{"compound": "NiCu₅Co₂", "space_group": "P2/m, #10", "method": "PBEsol", "magnetic moment [μB per atom]": 0.39}
{"compound": "Sn₂GaMn₆Si₃", "space_group": "Cmmm, #65", "method": "PBEsol", "magnetic moment [μB per atom]": 0.76}
{"compound": "TbKS₂", "space_group": "R3̄m, #166", "method": "PBEsol", "magnetic moment [μB per atom]": 1.50}
{"compound": "Mg2TiNbO6", "space_group": "R3", "method": "HISS", "magnetic moment [μB per atom]": 0.10}
{"compound": "ErKTe₂", "space_group": "R3̄m, #166", "method": "r²SCAN", "remark": "doubtful: the cell isn't fully relaxed", "magnetic moment [μB per atom]": 0.75}
{"compound": "AlRuBa₂O₆", "space_group": "Fm3̄m, #225", "method": "PBEsol", "remark": "not the ground state", "magnetic moment [μB per atom]": 0.28}
{"compound": "MnLaGe", "space_group": "P4/nmm, #129", "method": "HSE06", "magnetic moment [μB per atom]": 1.31}
{"compound": "Cr2FeCo3Ga2C2", "space_group": "Fmmm", "method": "PBEsol", "magnetic moment [μB per atom]": 0.62}
{"compound": "τ-AlMn", "system": "-0.8% biaxial strain in the (110) plane", "method": "HSE03", "magnetic moment [μB per atom]": 1.83}
{"compound": "Ba2CoZnO2Se2", "space_group": "P3m1", "method": "HLE17", "remark": "not the ground state", "magnetic moment [μB per atom]": 0.37}
{"compound": "Mn₂C", "space_group": "I4/mcm, #140", "method": "HSE06", "remark": "doubtful: it relaxed to a cell whose proportions differ from the given one's by over 8%", "magnetic moment [μB per atom]": 2.27}
{"compound": "VCo3Al2", "space_group": "P4/mmm", "method": "PBEsol", "magnetic moment [μB per atom]": 0.35}